- clean Pt(111) compared with amorphous SiO2 with an OH density of 4.1 nm⁻², initial uptake of tricarbonyl(1,3-cyclohexadiene)ruthenium with no inhibitor, precursor at 10 Pa: transition-state theory on optB88-vdW//r²SCAN+rVV10 (no better than guessing on published processes) (remark: r2SCAN+rVV10 missed its lab check on sticking probabilities; first steps on ideal surfaces, not a film's selectivity; one patch of a glass that a learned potential made; the limits are for a further step that takes 1 s or no time; the slab has a lower form; this approach missed its lab check on selectivity; uptake on Pt(111) may be too high; uptake on SiO2 may be too low) lower limit of log10 of the uptake-rate ratio Pt(111)/SiO2 at 150 °C 1.5, lower limit of log10 of the uptake-rate ratio Pt(111)/SiO2 at 250 °C 2.3, lower limit of log10 of the uptake-rate ratio Pt(111)/SiO2 at 350 °C 2.8, upper end of the range of log10(rate on Pt(111) / rate on SiO2) for uptake at 150 °C 10.0, upper end of the range of log10(rate on Pt(111) / rate on SiO2) for uptake at 250 °C 10.7, upper end of the range of log10(rate on Pt(111) / rate on SiO2) for uptake at 350 °C 9.7